Calculated properties

- AuAlOSe (Pmm2): DFT (LDA) (remark: doubtful) density of states within about 0.2 eV of the Fermi level 0.358 states/eV per atom
- CsLaMnO4 (#129): PBE+U formation energy -2.53 eV per atom